Task: estimate the DFT-r2SCAN result for the hexagonal Zr3Hf(20-21) surface (P63/mmc, no. 194) (remark: on (20−21), with the saddle 0.48 eV below the gas).
Answer: r2SCAN E_act for surface dissociation of H2 (gas-phase initial state) 0 eV